Relaxed structures from a DFT study of AlH3(N(CH3)3) adsorbed on Mo(110) precovered with 10.7 F per nm²

They can include metastable forms and reference structures, such as a clean host or a free molecule. Learned potentials proposed many of the starting structures, and made any amorphous part.

A slab (AlC3F12H12Mo64N), relaxed in rev-vdW-DF2 with the first 32 atoms held:
93
Lattice="10.9074 0 0 -3.6358 10.2836 0 0 0 27.5" pbc="T T F"
Mo 0 0 6
Mo 2.727 0 6
Mo 5.454 0 6
Mo 8.181 0 6
Mo -0.909 2.571 6
Mo 1.818 2.571 6
Mo 4.545 2.571 6
Mo 7.272 2.571 6
Mo -1.818 5.142 6
Mo 0.909 5.142 6
Mo 3.636 5.142 6
Mo 6.363 5.142 6
Mo -2.727 7.713 6
Mo 0 7.713 6
Mo 2.727 7.713 6
Mo 5.454 7.713 6
Mo 0.909 1.285 8.226
Mo 3.636 1.285 8.226
Mo 6.363 1.285 8.226
Mo 9.089 1.285 8.226
Mo 0 3.856 8.226
Mo 2.727 3.856 8.226
Mo 5.454 3.856 8.226
Mo 8.181 3.856 8.226
Mo -0.909 6.427 8.226
Mo 1.818 6.427 8.226
Mo 4.545 6.427 8.226
Mo 7.272 6.427 8.226
Mo -1.818 8.998 8.226
Mo 0.909 8.998 8.226
Mo 3.636 8.998 8.226
Mo 6.363 8.998 8.226
Mo 1.805 2.563 10.43
Mo 4.542 2.574 10.38
Mo 7.286 2.562 10.43
Mo 5.463 7.697 10.442
Mo -0.948 10.277 10.408
Mo 4.545 10.268 10.45
Mo 0.002 0.004 10.538
Mo -0.9 2.56 10.512
Mo -1.81 5.146 10.505
Mo 0.913 5.15 10.464
Mo 3.652 5.168 10.451
Mo 6.383 5.162 10.453
Mo -2.721 7.715 10.531
Mo 0.003 7.699 10.493
Mo 2.756 7.684 10.49
Mo 1.822 10.263 10.454
Mo 3.679 1.277 12.539
Mo 5.522 3.759 12.543
Mo 2.724 3.876 12.513
Mo 0.822 9.048 12.53
Mo 6.344 1.25 12.562
Mo 3.736 8.943 12.64
Mo 6.25 9.016 12.629
Mo 1.04 1.35 12.745
Mo 9.056 1.339 12.662
Mo 8.153 3.818 12.688
Mo 0.088 3.862 12.679
Mo 7.189 6.334 12.703
Mo -0.799 6.417 12.699
Mo 1.913 6.439 12.778
Mo 4.554 6.4 12.755
Mo -1.692 9.111 12.761
F 7.547 8.098 13.978
F 8.497 5.462 14.125
F 1.919 8.255 14.101
F 7.009 0.15 14.213
F 9.744 0.106 14.218
F 0.343 5.487 14.212
F 0.406 2.572 14.336
F 8.602 2.62 14.325
F -0.874 7.853 14.27
F 1.471 0.078 14.367
H 3.918 1.15 14.376
H 5.682 3.663 14.389
H 2.623 3.868 14.364
F 3.275 6.227 14.406
F 5.87 6.266 14.37
Al 4.09 2.904 14.545
N 4.116 2.864 16.52
H 5.169 1.017 16.575
H 2.735 1.248 16.6
H 6.205 2.474 16.594
H 1.993 2.87 16.628
H 5.189 4.696 16.643
H 3.413 4.865 16.657
C 5.271 2.037 16.971
C 2.834 2.267 16.996
C 4.254 4.261 17.023
H 5.296 2.005 18.072
H 2.826 2.244 18.097
H 4.264 4.257 18.124

A slab (F12Mo64), relaxed in rev-vdW-DF2 with the first 32 atoms held:
76
Lattice="10.9074 0 0 -3.6358 10.2836 0 0 0 27.5" pbc="T T F"
Mo 0 0 6
Mo 2.727 0 6
Mo 5.454 0 6
Mo 8.181 0 6
Mo -0.909 2.571 6
Mo 1.818 2.571 6
Mo 4.545 2.571 6
Mo 7.272 2.571 6
Mo -1.818 5.142 6
Mo 0.909 5.142 6
Mo 3.636 5.142 6
Mo 6.363 5.142 6
Mo -2.727 7.713 6
Mo 0 7.713 6
Mo 2.727 7.713 6
Mo 5.454 7.713 6
Mo 0.909 1.285 8.226
Mo 3.636 1.285 8.226
Mo 6.363 1.285 8.226
Mo 9.089 1.285 8.226
Mo 0 3.856 8.226
Mo 2.727 3.856 8.226
Mo 5.454 3.856 8.226
Mo 8.181 3.856 8.226
Mo -0.909 6.427 8.226
Mo 1.818 6.427 8.226
Mo 4.545 6.427 8.226
Mo 7.272 6.427 8.226
Mo -1.818 8.998 8.226
Mo 0.909 8.998 8.226
Mo 3.636 8.998 8.226
Mo 6.363 8.998 8.226
Mo 2.708 0.019 10.423
Mo 7.285 2.55 10.441
Mo 1.809 2.581 10.441
Mo 4.557 2.566 10.421
Mo 5.463 7.694 10.42
Mo -0.894 2.55 10.507
Mo -1.81 5.145 10.488
Mo 3.64 5.144 10.465
Mo 6.371 5.122 10.461
Mo 0.907 5.155 10.461
Mo -0.011 7.708 10.463
Mo 2.747 7.698 10.458
Mo 8.176 7.715 10.543
Mo -3.614 10.279 10.543
Mo 1.841 10.264 10.454
Mo 4.557 10.259 10.467
Mo 3.693 1.343 12.53
Mo 2.849 3.852 12.532
Mo 0.85 9.059 12.522
Mo 6.301 1.294 12.598
Mo 9.093 1.339 12.636
Mo 5.616 3.739 12.621
Mo 0.101 3.861 12.648
Mo 4.528 6.374 12.633
Mo 8.225 3.788 12.676
Mo 1.806 6.41 12.659
Mo 7.233 6.361 12.66
Mo -0.86 6.455 12.707
Mo 3.78 8.87 12.669
Mo 6.238 8.911 12.69
Mo 1.08 1.383 12.772
Mo -1.595 9.104 12.768
F 7.199 0.171 14.129
F 10.005 0.163 14.113
F 5.677 5.384 14.129
F 8.458 5.418 14.096
F 3.064 5.486 14.09
F 2.034 8.184 14.051
F 0.332 5.493 14.163
F 7.148 7.839 14.193
F 1.644 0.103 14.345
F 8.734 2.607 14.304
F 0.566 2.675 14.326
F -1.126 7.762 14.319
